Simulation summary

r²SCAN+rVV10 gives the band of the Si-O stretch of OH bonded to Si (the higher in wavenumber of 2 such; 2 modes per cell) at the reacting site after the step O-H* + SiMe3(NMe2) → O-SiMe2(NMe2)* + CH4 on amorphous SiO2 slab bearing 4.1 OH per square nanometer of surface (1.5 nm² cell) (remark: one small patch, and a learned potential made the glass; noisy force constants; the product may have lower forms) an axial component of the bond's Cartesian interatomic force constant of 29.5 eV/Å² and a contribution of the assigned motion to the band of 78 %.